a mean-field microkinetic model on RPBE//rev-vdW-DF2 (worse than guessing on published processes) gives thermal atomic layer deposition of molybdenum on the Mo(110) surface using CpMo(CO)2NO followed by O2 and then NH3 (doses: 10 Pa for 2 s then 100 Pa for 10 s then 100 Pa for 10 s, with 5 s purges) (remark: this model missed its lab check; the model has no sink for the precursor's carbon, so any that stays limits growth; saturation is unsure, as dense layers rebuild the surface; no growth of Mo, with solid Mo4O11 favoured; that may be false, as this functional puts deposition too far uphill) a net Mo deposition per ALD cycle at 100 °C of 0.00 atoms/nm², a net Mo deposition per ALD cycle at 200 °C of 0.00 atoms/nm² and a net Mo deposition per ALD cycle at 300 °C of 0.00 atoms/nm².